Task: estimate the r²SCAN+rVV10 result for AcAu2 (P6/mmm).
Answer: elastic shear modulus 20 GPa and Young's modulus 55 GPa

Q: What does derived from HSE06, and from the study of a defect (r²SCAN+rVV10, against HSE06's band edges) give for N on O's site in K5AgO2S (P4/mmm)?
A: The depth of the dopant acceptor level from the nearest band edge is 0.63 eV.

Q: What does r²SCAN+rVV10 give for a Cu4Ga3AlTe8(101) slab (P-4, no. 81)?
A: The surface energy γ is 0.66 J m-2.

Task: estimate the r2SCAN result for dialuminium titanium pentaoxide (P2/m, no. 10).
Answer: volume per atom 10.3 Å3/atom